{"compound": "monoclinic hafnia", "system": "titanium atom occupying a hafnium lattice site neighboring a nitrogen interstitial defect", "method": "HSE06", "remark": "Ti_Hf–N_i(-3) can rearrange into a lower defect; Ti_Hf–N_i can rearrange into a lower defect", "metastable triple acceptor level (−2/−3) above E_v [eV]": 3.09, "metastable triple acceptor level (−2/−3) below E_c [eV]": 2.60}
{"compound": "gallium arsenide", "system": "silicon atom occupying a gallium lattice site neighboring a tellurium atom occupying an arsenic lattice site", "method": "r2SCAN", "metastable donor level (+1/0) above E_v [eV]": 0.72}
{"compound": "α-aluminum oxide", "space_group": "R-3c, no. 167", "system": "magnesium atom occupying an aluminum lattice site neighboring a silicon atom occupying an aluminum lattice site", "method": "r2SCAN", "metastable acceptor level (0/−1) above E_v [eV]": 7.16, "metastable double acceptor level (−1/−2) above E_v [eV]": 6.02}
{"compound": "beta-gallium(III) oxide", "system": "carbon atom occupying an oxygen lattice site neighboring a zirconium atom occupying a gallium lattice site", "method": "HSE06", "metastable acceptor level (0/−1) above E_v [eV]": 3.04, "metastable acceptor level (0/−1) below E_c [eV]": 1.14}